| formula | space group | method | remark | energy of mixing from Hf3S5Se and Sn3S5Se in the Cm structure [meV/atom] |
|---|---|---|---|---|
| HfS<sub>5</sub>SeSn<sub>2</sub> | Cm, monoclinic | DFT (LDA) | doubtful: it includes the strain energy of another functional's geometry | 36.44 |